Computed values

ScTiIrCu (F-43m, no. 216)
functional: r2SCAN meta-GGA
unscreened plasma energy of free electrons: 3.61 eV
lowest plasmon: 14.50 eV
plasmonic quality −ε1/ε2 at 633 nm: 0.25
sunlight absorbed by an opaque piece: 45 %
daylight through a 10 nm film: 39 %
mean interband ε2 from 800 to 2500 nm: 37

alpha-Na2CO3
functional: r2SCAN meta-GGA
electron density of states mass: 0.61 m_e
effective density of conduction states at 300 K: 1.2e+19 per cm³
distance to the next conduction band: 1.41 eV
hole mass: 2.3 m_e
hole density of states mass: 3.2 m_e
effective density of valence states at 300 K: 1.5e+20 per cm³

BaMnO2I (Cmcm, no. 63)
functional: r2SCAN+U+rVV10
nearest neighbours (Mn–O): 1.90 Å
nearest neighbours (Ba–O): 2.70 Å
nearest neighbours (Mn–I): 3.35 Å

Sr2PtGe3 (Fmmm, no. 69)
functional: r2SCAN meta-GGA
volume: 24.5 Å³/atom